Calculated properties

At the LAK on r²SCAN geometries level, an O atom (bonded to 1 In, 1 Ga and 2 Zn; 3.15 Å from the defect) at interstitial H (charge -1; as H on metal; nearest metals In at 1.9 Å, In at 2.1 Å, In at 2.9 Å, In at 3.2 Å and In at 3.7 Å) in amorphous In-Ga-Zn oxide (In:Ga:Zn = 3:1:1) (remark: such values missed their lab check; a learned potential made the glass; usually not the lowest form at this charge; includes a lasting rearrangement of the glass; the sign means little, as η is near 1) shows a C_Q (e²qQ/h) of ¹⁷O of -2.36 MHz. At the r²SCAN+rVV10 level, Sn_As in monoclinic As2Se3 (No. 12) (Wyckoff position 4i, 6-fold coordinated by Se, average bond length 2.68 Å) shows a distance between Sn and its nearest neighbor Se in the +1 charge state of 2.67 Å, an off-centre displacement of the Sn atom at charge +1 of 0.05 Å, a distance between Sn and its nearest neighbor Se in the 0 charge state of 2.70 Å and an off-centre displacement of the Sn atom at charge 0 of 0.05 Å. According to LAK on r²SCAN geometries, a Ga atom (neighbours O at 1.81, 1.86 and 1.87 Å; nearest metal Ga at 2.69 Å; 1.21 Å from the defect) at an O vacancy (charge +1; the missing O was bonded to 3 Ga; nearest metals Ga at 1.2 Å, Ga at 1.8 Å, Ga at 3.3 Å, Ga at 3.6 Å and Ga at 3.6 Å) in amorphous In-Ga oxide (In:Ga = 1:5) (remark: not checked against measurements; a learned potential made the glass; the isotropic part lacks core polarization; this form is never the stable one in HSE06) has a ⁶⁹Ga isotropic hyperfine coupling constant of 1160 MHz, a ⁶⁹Ga principal hyperfine coupling (smallest in magnitude) of 1110 MHz, a ⁶⁹Ga hyperfine principal value (intermediate in magnitude) of 1116 MHz and a largest-magnitude principal value of the ⁶⁹Ga hyperfine tensor of 1253 MHz. At the HSE06 on r²SCAN geometries level, an In atom (bonded to 6 O; to 5 O without the defect; 3.73 Å from the defect) at an O vacancy holding one H (charge +1; as H on metal; the missing O was bonded to 3 In; nearest metals In at 2.0 Å, In at 2.1 Å, In at 2.8 Å, In at 3.3 Å and In at 3.7 Å) in amorphous In-Zn oxide (In:Zn = 2:1) (remark: such values missed their lab check, which had only other elements; a learned potential made the glass) shows a ¹¹⁵In NQCC (C_Q) of -214 MHz. According to LDA, Al-doped polar orthorhombic (Pca2_1) HfO2 with Al on 6.25% of cation sites, compensating vacancies on 1.56% and uncompensated vacancies on 1.56% of the O sites (zero stress, single Hf30Al2O62 SQS, single domain, axis 1 ∥ long axis, axis 3 ∥ P (fluorite reference)) (remark: not checked against measurements) has an e33 of -1.26 C m⁻², an e31 of -1.08 C m⁻², an e32 of -1.17 C m⁻², an e15 of -0.17 C m⁻² and an e24 of 0.86 C m⁻². According to r²SCAN-D4//ωB97X-D3(BJ), gaseous Ir(acac)(chd) (name: (acetylacetonato)(1,3-cyclohexadiene)iridium) (remark: not checked against measurements) has a vertical ionization potential of 6.98 eV, an IP_ad of 6.78 eV, an adiabatic electron affinity of 0.29 eV and a negative-ion vertical detachment energy of 0.44 eV. According to RPBE ΔSCF on r²SCAN+rVV10 geometries, a C atom (bonded to 3 H and Si; one of 3 alike) of intact adsorbed SiMe3(OEt) on clean Mo(110) (adsorbed at a surface density of 0.89 × 10¹⁴ per cm²) (remark: not checked against measurements; the hole is probably overscreened in this small cell; a charge-transfer final state, so the main line may lie higher) has a core-level C 1s binding-energy shift (relative to C bonded to 3 H and Si in gaseous SiMe3(OEt), after adding the adsorbate-free surface's work function) of 0.06 eV. According to HSE06 on r²SCAN geometries, an O atom (bonded to 4 In; 2.99 Å from the defect) at interstitial H (charge +1; as a hydroxyl; nearest metals In at 2.6 Å, In at 2.6 Å, In at 2.9 Å, In at 3.0 Å and In at 3.2 Å) in amorphous In2O3 (remark: such values missed their lab check; a learned potential made the glass) has a C_Q (e²qQ/h) of ¹⁷O of 2.62 MHz. At the r2SCAN level, a Zn atom (bonded to 4 O; to 5 O without the defect; 2.39 Å from the defect) at an O vacancy (charge +2; the missing O was bonded to 1 Ga and 3 Zn; nearest metals Zn at 2.2 Å, Zn at 2.4 Å, Ga at 2.4 Å, Zn at 2.6 Å and Ga at 3.1 Å) in a-InGaZnO (In:Ga:Zn = 1:1:4) (remark: such values missed their lab check; a learned potential made the glass) shows a ⁶⁷Zn quadrupolar coupling constant C_Q of 34.2 MHz and an EFG asymmetry parameter η of 0.73. According to optB88-vdW//rev-vdW-DF2, the reaction Ir(EtCp)(cod)* → Ir(cyclo[C(CHCH3)CHCHCHCH])(cod)* + H* on Ir(111) precovered with 3.7 NH per nm² (1.61 nm² cell, cod: 1,5-cyclooctadiene) (remark: the same calculation in rev-vdW-DF2 missed its lab check on clean surfaces' barriers; the search may have missed a lower arrangement of the layer; it binds differently on the clean surface) has a change in transition-state energy from the clean surface, with both energies relative to the gas of 0.62 eV. According to transition-state theory on HSE06-D3(BJ)//r²SCAN+rVV10 with a ωB97M-V cluster correction, the reaction SiHCl3(g) → SiHCl2* + Cl* (dissociative adsorption) at the two atoms of one dimer (bare Ge and bare Ge) on Si0.75Ge0.25(001)-(2×1) with H background coverage around the reaction site, fully strained to Si (−1.0%) (surface supercell of 2.36 nm²) (remark: r2SCAN+rVV10 missed its lab check on barriers; one random arrangement of the alloy) has a log10 k (s⁻¹) for barrier crossing from the adsorbed state, 800 °C of 9.3 and a log10 k (s⁻¹) for barrier crossing from the adsorbed state, 1000 °C of 9.7. At the r²SCAN with a full core hole level, an O atom (neighbours Ga at 1.87 Å (which has 5 O), Ga at 1.89 Å (4 O), In at 2.12 Å (5 O)) in a-InGaZnO (In:Ga:Zn = 2:1:1) (pristine, quenched model 2, 1 eV broadening, energies calibrated against the measured ZnO peak) (remark: such values missed their lab check; a learned potential made the glass) shows an onset energy of the oxygen K-edge NEXAFS spectrum at the 0.25 Mb level of 532.62 eV, an intensity-weighted mean energy of the O K-edge absorption (528–548 eV) of 538.48 eV and an O K-edge NEXAFS peak energy (sole peak) of 534.9 eV. At the PBEsol on r²SCAN+rVV10 geometries level, Sn-doped BaTiO3 perovskite (5 Sn replacing Ti per 8 f.u.) (one quasi-random cell, stress-free, space group Amm2, pseudocubic axes a ≤ b ≤ c) (remark: this method missed its lab check) shows an optical dielectric constant ε_opt (E ∥ a) of 5.16, a high-frequency dielectric constant along b of 5.04 and an optical dielectric constant along the c axis of 5.04. According to ωB97M(2)//PBE0-D3(BJ), the gas-phase reaction BH2(NHMe) → BH + MeNH2 (remark: not checked against measurements; the saddle lies below the separated products; the program warned about an electronic state) has a Δ‡H at 298 K (one step) of 451.7 kJ mol⁻¹. At the rev-vdW-DF2 level, an adsorbed rhodium cluster of 6 atoms on single-layer MoTe2 (lowest-lying isomer found, unreacted with the support) (remark: the same calculation in r2SCAN+rVV10 missed its lab check; rests on an intact structure that is metastable against reacting with the surface) shows a binding energy per atom relative to isolated adatoms (positive = bound) of 0.80 eV, an E_detach (one atom to an isolated adatom) of 1.32 eV, an excess energy per atom relative to the bulk metal of 1.94 eV, a binding energy per atom relative to free atoms (positive = bound) of 4.17 eV, a dissociation energy into adsorbed 4-atom and 2-atom clusters of 0.58 eV and a dissociation energy into adsorbed 3-atom and 3-atom clusters of 2.30 eV. According to r²SCAN + T-matrix and Boltzmann transport, P_Al in α-Al2O3 (1E20 defects/cm3 of charge -2, P relaxes away from the ideal site, no phonon scattering by carriers, single-mode RTA, 300 K) (remark: this method missed its lab check on dopants that give free carriers; the defect's scattering is probably a little low) has a frequency below which phonons carry 50% of the heat of 3.9 THz and a phonon MFP Λ at κ_cum/κ_L = 50% of 52 nm.